Q: What does r2SCAN give for NiCu5Zn6 [Immm]?
A: The product of resistivity and electron mean free path along the least favourable axis is 9.32 ×10⁻¹⁶ Ω m².

Q: What does r²SCAN+U+rVV10 give for LiMnH4P4O14 [P-1, #2]?
A: The electric field gradient V_zz at Li is -0.26 ×10²¹ V/m², the EFG asymmetry parameter η at the Li site is 0.95, the magnitude of e²qQ/h at the Li site is 0.255 MHz, the highest ν_NQR(Li) is 0.145 MHz, the electric field gradient V_zz at Mn is -2.15 ×10²¹ V/m² and the EFG asymmetry parameter η at the Mn site is 0.51.

Q: What does r²SCAN+rVV10 give for KLaSiS4 [P2_1/m, #11]?
A: The elastic constant C11 is 61.0 GPa, the elastic constant C12 is 17.9 GPa, the elastic constant C13 is 16.8 GPa, the elastic constant C22 is 69.3 GPa, the elastic constant C23 is 10.6 GPa and the elastic constant C33 is 41.7 GPa.

Q: What does r²SCAN+rVV10 give for C24H16N2 [P-1]?
A: The effective mass of electrons is 1.60 mₑ.

Task: estimate the r²SCAN shifted to the HSE06 gap result for Ag2BeGeSe4 [I-4, #82].
Answer: computed absorption edge offset above E_g 0.14 eV, direct-transition absorption onset at α = 10 × 10⁴ cm⁻¹ 2.53 eV, direct absorption coefficient at 589 nm 3.2 per μm and ideal solar cell efficiency for a 0.5 μm thick absorber with direct absorption only 24.5 %

Task: estimate the r2SCAN result for Au5Zn [Cmmm].
Answer: cell volume per atom 17 Å^3/atom

Q: What does r²SCAN+rVV10 give for C12H8CuN4O2 [P-1, #2]?
A: The energy above the convex hull is 230 meV/atom, the E_coh per atom is 5.30 eV per atom and the density is 1.85 g/cc.

Q: What does HSE06 give for C11H12O5 [P-1, #2]?
A: The computed E_g is 5.3 eV.

Task: estimate the r²SCAN+U result for CsMoO(P2O7) [P2_1/c, #14].
Answer: VB1–VB2 splitting in the spin channel of the VBM 0.00 eV

Task: estimate the r²SCAN+rVV10 result for CsZnCmS3 [Cmcm, #63].
Answer: centre of the filled Cm 5f band with respect to the valence band maximum -1.92 eV, electron occupation of the 3p subshell per sulfur atom 4.9 and DOS-weighted average of E − E_VBM over occupied S 3p states -1.75 eV

Q: What does r²SCAN+rVV10 give for K3CeP2S8 [P21/c]?
A: The DOS effective mass m_d* of the conduction band is 16 mₑ, the conduction-band effective DOS at 300 K is 1.6e+21 cm⁻³, the ΔE to next CB (same spin) is 0.00 eV, the spin splitting between the conduction band edges is 0.58 eV, the DOS effective mass m*_DOS (holes) is 13 mₑ and the effective density of states in the valence band at 300 K is 1.2e+21 cm⁻³.

Task: estimate the r2SCAN result for AcGa2BO6 [C2/c, #15].
Answer: electric field gradient V_zz at B -0.25 ×10²¹ V/m², EFG asymmetry parameter η at the B site 0.59, magnitude of e²qQ/h at the B site 0.241 MHz and highest ν_NQR(B) 0.127 MHz

Task: estimate the r2SCAN result for MnCo4Zn2 [Cmmm].
Answer: cell volume per atom 12 Å^3/atom

Q: What does r2SCAN give for RbMgPO4 [Pna21]?
A: The computed E_g is 5.2 eV.

Task: estimate the r²SCAN+rVV10 result for La8As4PSe3 [R-3m, #166].
Answer: shear elastic modulus 43.5 GPa, modulus of elasticity in tension 109 GPa, Poisson ratio 0.26, density 6.08 g/cc, bulk modulus 74.6 GPa and universal anisotropy factor A_U 1.2

Task: estimate the r²SCAN+rVV10 result for C2H8NNaO6P2 [P-1, #2].
Answer: electron occupation of the 2p subshell per carbon atom 3.2, DOS-weighted average of E − E_VBM over occupied C 2p states -4.08 eV, electron occupation of the 3p subshell per phosphorus atom 1.3, DOS-weighted average of E − E_VBM over occupied P 3p states -5.01 eV, electron occupation of the 2p subshell per oxygen atom 5.0 and DOS-weighted average of E − E_VBM over occupied O 2p states -2.59 eV

Task: estimate the r2SCAN result for NdPmAl2O6 [Imm2].
Answer: effective mass of holes in the a direction 1.7 mₑ, hole effective mass along c 1.7 mₑ and b-axis hole mass m_h,b 2.0 mₑ

Q: What does r²SCAN+U give for CaAgCu2F8 (calcium silver copper fluoride) [I-4, #82]?
A: The computed minimum direct band gap is 0.91 eV.

Q: What does r2SCAN give for the Ru-Cu-Zn compound Ru2CuZn [P4mm, #99]?
A: The mean Bader charge on ruthenium atoms is -0.08 e, the mean Bader charge on copper atoms is -0.06 e and the mean Bader charge on zinc atoms is 0.22 e.

Task: estimate the r2SCAN result for the Ta-Ru-Rh compound Ta3RuRh2 [Imma, #74].
Answer: absorption cross section per unit volume of a small sphere in water from 400 to 700 nm 9.7 μm²/μm³ and absorption cross section per unit volume of a small sphere in water from 700 to 1350 nm 6.1 μm²/μm³

Task: estimate the r2SCAN result for AlRhO2 (aluminum rhodium oxide) [P6_3/mmc, #194].
Answer: average atomic basin volume of aluminum from Bader analysis 3.0 Å³, average atomic basin volume of rhodium from Bader analysis 15.4 Å³ and average atomic basin volume of oxygen from Bader analysis 10.9 Å³

Q: What does r2SCAN give for CaPtZn2Si (calcium platinum zinc silicide) [Imm2, #44]?
A: The distance between the nearest platinum and silicon atoms is 2.40 Å, the distance between the nearest zinc and silicon atoms is 2.43 Å and the distance between the nearest calcium and zinc atoms is 3.14 Å.

Q: What does r2SCAN give for ordered AuIn0.5Al1.5 [P-4m2, #115]?
A: The unscreened free-carrier plasma energy ħω_p is 7.46 eV, the minimum unscreened plasma energy over polarizations is 7.19 eV, the lowest plasmon energy is 14.38 eV, the plasmonic quality factor −ε_1/ε_2 at 633 nm is 0.59, the solar absorptance α_s (opaque) is 31 % and the luminous transmittance T_lum for a 10 nm thin film is 52 %.

Task: estimate the r²SCAN+rVV10 result for Rb2MnU2S6 (rubidium manganese uranium sulfide) [C2/m, #12].
Answer: formation energy per atom -1.6 eV per atom